Calculated properties

Within BEEF-vdW, ordered Sn0.5Ge0.5Si2N4 (space group #82) is found to have a volume of 10.9 A^3/atom.

Within PBEsol, the uranium gold antimonide UAuSb2 (space group #129) (under biaxial strain of +3% in the (001) plane) is found to have a calculated band-gap energy of 0.00 eV.

MnP-type MoAs (space group Pnma) (+2.25% shear strain between [001] and [010]) was studied in r2SCAN, where its ⟨dNN⟩ equals 2.537 Å, its distance from molybdenum to the closest atom in its first coordination shell equals 2.537 Å and its longest Mo bond length in the first coordination shell equals 2.686 Å.

Within HSE06, Li5HCl4 (space group I4/mmm) (-1% uniaxial strain along [110]) is found to have a volume of 15.5 A^3/atom.

Within PBEsol, the lanthanum platinum palladium boride La2Pt2Pd4B (space group #139) (under biaxial strain of -1% in the (001) plane) is found to have a volume of 16.8 A^3/atom.

Within HSE06+D3, the silver gold sulfide AgAuS (space group #46) (P1 ordering, 50% unlike pairs) is found to have a volume of 23.2 A^3/atom.

Within GLLB-SC, BiSF (space group P63mc) is found to have a reciprocal of the direction-averaged inverse hole effective mass of 0.765 m0.

Within r2SCAN, the cesium scandium mercury fluoride CsScHgF6 (space group #149) is found to have a formation energy from the elements of -3.09 eV atom⁻¹.

Within r2SCAN, TaMoNi12Ga2 (space group I4/mmm) is found to have a calculated band-gap energy of 0.00 eV.

Pb2AgCuS2F2 (space group P-4m2) was studied in PBEsol, where its effective mass of electrons equals 0.79 m0.

Ni6ZnIn (space group P-6m2) was studied in r2SCAN, where its density equals 9.256 g/cc, its ⟨dNN⟩ equals 2.495 Å, its unit-cell edge length a equals 5.167 Å, its cell parameter along the c axis equals 4.131 Å and its average In-site bond length (12 nearest neighbors) equals 2.593 Å.

the zirconium telluride ZrTe (space group #225) was studied in SCAN, where its formation energy from the elements equals -0.55 eV atom⁻¹.

Within r2SCAN, ordered Zr0.75Ti0.25Sb0.5As0.5 (space group #156) (P3m1 ordering, 20% unlike pairs) is found to have a volume of 21.6 A^3/atom.

SnSi5N8 (space group Pm) was studied in r2SCAN, where its formation energy from the elements equals -0.98 eV atom⁻¹.

the Mn-Co-Sn compound Mn2CoSn (space group #216) (pressure: 15 GPa) was studied in LDA, where its average DOS within approximately ±0.2 eV of the Fermi level equals 0.988 states/eV per atom, its mean Fermi speed equals 1.122 10⁵ m/s, its near-EF spin polarization equals 88.95 % and its largest local magnetic moment (spin contribution) equals 2.468 μ_B.

ordered Ba0.25Ca0.75GeO3 (space group #6) (under biaxial strain of -2.4% in the (100) plane) was studied in r2SCAN, where its calculated band-gap energy equals 2.14 eV.